Calculated properties

TiZnO₃ (P1̄) by HSE06 → computed electronic band gap 4.99 eV [measured: TiZnO3 (R-3): band gap 3.1 eV]
Ga₄Ba₃Ge₄ (C2/m) by r2SCAN → absorptive part ε_2 of the interband dielectric function averaged from 800 to 2500 nm 22
Ni₅GdSi₃ (Pnma) by r2SCAN → largest sphere-integrated spin magnetic moment 7.05 μB, ΔE (lowest non-altermagnetic order minus lowest altermagnetic order) -0.6 meV per magnetic atom
NpNiLiS₃ (P2₁/m) by r2SCAN → volume per atom 21.5 Å^3/atom
NpAg₂Cs₂Te₄ (C2/m), 237Np Mössbauer effect by r2SCAN+rVV10 → δ_IS (Np, rel. to NpAl₂) 8 mm/s
Pd₈TiSb₂ (C2/m) by r2SCAN → NN Pd–Sb separation 2.63 Å, NN Ti–Pd separation 2.69 Å
GaTl₂CsF₆ (R3̄m) by r2SCAN + SOC → spin-splitting energy ΔE (VB) 0.00 meV, VB spin-splitting coefficient α 0.00 eV Å, CB spin splitting 0.00 meV, conduction-band spin-splitting coefficient α 0.00 eV Å
Na₃CmCl₆ (R3) by r2SCAN+rVV10 → m* of holes parallel to the (001) plane 5.5 m0, hole mass parallel to the c-axis 3.6 m0
Co₄Cs₇Se₈ (C2/c) by r2SCAN+rVV10 → E(VB) − E(VB−1) in the spin channel of the valence-band maximum 0.14 eV
AuY₂Sb₄ (P4̄m2) by r2SCAN+rVV10 → abs. cross section per particle volume (small sphere in water, 400–700 nm) 17 μm²/μm³, abs. cross section per particle volume (small sphere in water, 700–1350 nm) 6.3 μm²/μm³
In3Ga2Bi2 (C2/m) by r2SCAN+rVV10 → Bi quadrupolar coupling magnitude 97.6 MHz, maximum bismuth nuclear quadrupole resonance (NQR) frequency 15.0 MHz
C₁₃H₇ClF₃NO₂S (P1̄) by r2SCAN+rVV10 → energy above the convex hull 383 meV/atom, cohesive energy per atom 5.07 eV per atom, ρ_calc 1.79 g cm⁻³
Sn₅Sr (Immm) by r2SCAN → shortest Sn–Sn distance 2.94 Å, NN Sr–Sn separation 3.57 Å
tetragonal ScKRb₂F₆ by r2SCAN → pressure derivative of the band gap 136 meV/GPa, computed band-gap deformation potential dE_g/d ln V -5.18 eV, computed rate of change of the minimum vertical gap with the natural logarithm of volume -5.70 eV, incompressibility K 38.1 GPa
C₂H₆P₂S₆ (P2₁/c) by r2SCAN + SOC → spin-splitting energy ΔE (VB) 0.00 meV, VB spin-splitting coefficient α 0.00 eV Å, CB spin splitting 0.00 meV, conduction-band spin-splitting coefficient α 0.00 eV Å
FrRhS₂O₈ (P1̄) by r2SCAN shifted to the HSE06 gap → energy at which direct absorption first reaches 1 per micrometre 3.81 eV, computed excess of the optical onset over the energy gap 0.21 eV, energy at which direct absorption first reaches 10 per micrometre 3.92 eV, absorption coefficient at 589 nm from direct transitions 0.00 per μm, maximum theoretical PV efficiency for a 0.5-micrometer-thick absorber (direct absorption only) 0.2 %
OsBa₂LiN₄ (P2₁/m) by r2SCAN → Ba 5d contribution to N(E_F) in states per eV per Ba atom 0.21, Os 5d contribution to N(E_F) in states per eV per Os atom 0.83, N 2p contribution to N(E_F) in states per eV per N atom 0.24
ZrCu₃LiSe₄ (P4̄3m) by HSE06 → computed electronic band gap 2.67 eV
RhLiCs₂Br₆ (P3̄m1) by r2SCAN+rVV10 shifted to the HSE06 gap → long-wavelength refractive index 1.96, ε_inf 3.83, refractive index n (λ = 589 nm) 2.04, optical anisotropy Δn in the long-wavelength limit 0.012, Δn(589 nm) 0.019, reciprocal dispersive power 14
SnSbTe₂ (P4/mmm) by r2SCAN+rVV10 → imaginary dielectric function ε_2 (interband only) at 0.5 eV 39, imaginary dielectric function ε_2 (interband only) at 0.75 eV 36, imaginary dielectric function ε_2 (interband only) at 1 eV 75, imaginary dielectric function ε_2 (interband only) at 1.25 eV 75, imaginary dielectric function ε_2 (interband only) at 1.5 eV 38, imaginary dielectric function ε_2 (interband only) at 2 eV 20
AmFrCl₃ (I4/mcm) by HSE06 → computed electronic band gap 1.93 eV
BiMoTi (Cmcm) by r2SCAN+rVV10 → heat of formation -0.12 eV per atom
RuTiCoO₆ (P3̄1c) by r2SCAN+U → volume per atom 10.4 Å^3/atom
IrNi₃Hf₄ (Pm) by r2SCAN → electronic density of states N(E_F) with SO coupling 0.64 per eV per atom, binding energy per atom relative to free atoms (SOC included) 6.16 eV per atom